According to r²SCAN+U, Ba2MgGe2O7 (P-421m) has an incompressibility of 81 GPa.